InGaB2P4 (Amm2), indium-site lead (Pb_In), site fraction 1/4 by mBEEF (remark: doubtful: it includes the strain energy of another functional's geometry) → substitution energy 2.10 eV
Sc3Ni8In (P3m1), neutral Sc vacancy (next to 12 Ni and 4 Sc), 36-atom cell, from the pure elements by SevenNet-l3i5 (machine-learned potential) → formation energy 2.36 eV
MnAl5 (P-62m), neutral missing aluminum atom (v_Al) (next to 10 Al and 2 Mn), in the manganese-rich limit, using a cell of 36 atoms by BEEF-vdW (remark: doubtful: it includes the strain energy of another functional's geometry) → formation energy 1.20 eV
RbO2, (100)-oriented slab, roughly 10 Å in thickness, outermost Rb sites occupied by K by DFT (PBEsol) → work function 4.05 eV
LaAg3In2 (P63/mmc), (10-10) facet, d_slab = 4.1 Å by DFT (PBEsol) → surface energy 0.97 J/m2
Co6Zn2CdSi3 (Cmmm) by r2SCAN meta-GGA → density of states within about 0.4 eV of the Fermi level 0.510 states/eV per atom, shear modulus (Hill average) 98.73 GPa, Young's modulus (Hill average) 253.1 GPa, energy of mixing from Co2ZnSi and Co2CdSi in the P4/mmm structure 19.98 meV/atom, Poisson's ratio (Hill average) 0.282, longitudinal speed of sound in a polycrystal 6.264 km/s
K2HfTaO6 (Fm-3m), neutral K vacancy, 40-atom cell, from the pure elements by HSE06 hybrid DFT (remark: doubtful: it includes the strain energy of another functional's geometry) → formation energy 5.42 eV
CeIrGe3 (I4mm), (1 0 0) facet, d_slab = 8.7 Å by r2SCAN meta-GGA → work function 4.18 eV
Cs5CuSb2 (R-3m) by SevenNet-0 (machine-learned potential) → formation energy -0.33 eV/atom
ordered Cd0.25Hg0.75S (Pmn21), cadmium-site gold (Au_Cd), site fraction 1/4 by DFT (PBEsol) (remark: doubtful) → net spin moment of the cell 0.466 μB, largest spin moment on one atom 0.094 μB
LuTeH (P-6m2), (11-20) facet, d_slab = 5.8 Å by SCAN+rVV10 → electron affinity 3.45 eV
Ag2CdO4 (I41/a) by HSE06 hybrid DFT → volume 12.4 Å³/atom